Within r2SCAN ΔSCF, a Zn atom (neighbours O at 1.88, 2.02 and 2.22 Å; H at 1.60 Å; nearest metal Zn at 2.92 Å; 1.6 Å from the defect) at interstitial H (charge -1; as H on metal; nearest metals Zn at 1.6 Å, Zn at 2.6 Å, Ga at 2.7 Å, Zn at 3.1 Å and In at 3.1 Å) in amorphous InGaZnO4 of low density (5.24 g/cm³) (remark: not checked against measurements; a learned potential made the glass; usually not the lowest form at this charge; without the cell's charged background, about 0.2 eV higher per unit of positive charge) is found to have a zinc 2p core-level binding energy minus its mean value in the film without defects of -0.34 eV. The nearest metal to an H on metal at an O vacancy holding one H (charge -1; with two electrons trapped on metals) in amorphous indium gallium zinc oxide with an atomic ratio of In:Ga:Zn = 5:1:6 was studied in HSE06 ΔSCF on r2SCAN geometries (remark: not checked against measurements; a learned potential made the glass; without the cell's charged background, about 0.2 eV higher per unit of positive charge; most sites may ionize in a larger cell; some sites include a lasting rearrangement of the glass; most sites are probably less stable than at charge +1), where its mean Zn 2p core-level binding-energy shift over 4 Zn sites (relative to the Zn mean in the defect-free film) equals 0.10 eV, its min. ΔBE(Zn 2p) (4 Zn sites, vs. mean Zn BE of the defect-free film) equals -0.10 eV and its Zn 2p core-level binding energy shift relative to the Zn average in the defect-free film (maximum over 4 sites where the atom is Zn) equals 0.29 eV.